We ran PBEsol on MnSn$_{2}$ (No. 140) (-2.25% biaxial strain in the (100) plane, other dimensions held) and found that its average nearest-neighbour interatomic distance is 2.681 Å, its minimum distance from Sn to its nearest neighbors is 2.721 Å and its longest center-to-vertex distance in the Sn coordination polyhedron is 3.431 Å.
We ran r²SCAN on TaWRu$_{3}$Co$_{3}$ (No. 99) (+1.5% biaxial strain in the (001) plane, other dimensions held) and found that its average nearest-neighbour interatomic distance is 2.614 Å, its minimum distance from W to its nearest neighbors is 2.626 Å and its longest center-to-vertex distance in the W coordination polyhedron is 2.695 Å.
We ran LDA on MoAs (No. 109) (on the lattice of NbAs) and found that its average nearest-neighbour interatomic distance is 2.593 Å and its average distance from the Mo site to its 6 nearest neighbors is 2.595 Å.
We ran PBEsol on a 2D slab of HfNbS$_{4}$ (-2% biaxial strain in its plane) and found that its average nearest-neighbour interatomic distance is 2.465 Å, its thickness d from the bottommost to the topmost atom is 3.073 Å, its minimum distance from Nb to its nearest neighbors is 2.456 Å and its longest center-to-vertex distance in the Nb coordination polyhedron is 2.464 Å.